Calculated properties

Q: What does r2SCAN+D3(BJ)-ATM give for a neutral Li interstitial in RbHgTlCl6 (P312) (27-atom cell) (remark: doubtful: the moment doesn't fit the electron count, so bands are partly filled on this k-mesh)?
A: The calculated width of the largest electronic gap close to E_F is 2.101 eV and the calculated highest occupied to lowest unoccupied eigenvalue gap is 0.000 eV.

Q: What does DD-RSH-CAM give for kesterite-type copper zinc silicon sulfide?
A: The calculated band-gap energy is 3.66 eV.
Experiment gives Cu2ZnSiS4 (α, orthorhombic) a band gap of 3.25 eV.